DFT results

Within r²SCAN with HSE06 band edges, potassium tetrahydridoborate (P42/nmc) (remark: only lower bounds) is found to have a Fermi-level limit for hole doping measured upward from the top of the valence band of 4.90 eV and an n-type doping limit below the CBM of 0.32 eV.
Within r²SCAN with HSE06 band edges, MgZn2N2 (P-3m1) is found to have a Fermi-level limit for hole doping measured upward from the top of the valence band of 0.21 eV and an n-type doping limit below the CBM of 0.23 eV.
C9H5N3 (P21/c) was studied in r²SCAN+rVV10 with HSE06 band edges, where its Fermi-level limit for hole doping measured upward from the top of the valence band equals 1.72 eV and its n-type doping limit below the CBM equals 0.58 eV.
Cd2Sn2AsP3 (C2) was studied in r²SCAN+rVV10 with HSE06 band edges, where its Fermi-level limit for hole doping measured upward from the top of the valence band equals 0.09 eV and its n-type doping limit below the CBM equals -0.38 eV.
Within r²SCAN with HSE06 band edges, alpha-zinc metaphosphate (remark: only lower bounds) is found to have a Fermi-level limit for hole doping measured upward from the top of the valence band of 1.25 eV and an n-type doping limit below the CBM of 1.70 eV.
Within r²SCAN with HSE06 band edges, tetragonal cadmium diphosphide is found to have a Fermi-level limit for hole doping measured upward from the top of the valence band of -0.33 eV and an n-type doping limit below the CBM of 0.00 eV.
aluminum orthotantalate (C2/m) was studied in r²SCAN with HSE06 band edges (remark: only lower bounds), where its Fermi-level limit for hole doping measured upward from the top of the valence band equals 1.87 eV and its n-type doping limit below the CBM equals 0.19 eV.
AgAlMg2Se4 (I-42m) was studied in r²SCAN+rVV10 with HSE06 band edges, where its Fermi-level limit for hole doping measured upward from the top of the valence band equals 0.73 eV and its n-type doping limit below the CBM equals 0.90 eV.